{"compound": "Ba40NbGeBi14O16", "space_group": "I4/mmm", "method": "r2SCAN+rVV10", "magnetic moment [μB per atom]": 0.0}
{"compound": "Hg10GeTcSe4S8", "space_group": "P1, no. 1", "method": "r2SCAN+rVV10", "magnetic moment [μB per atom]": 0.0}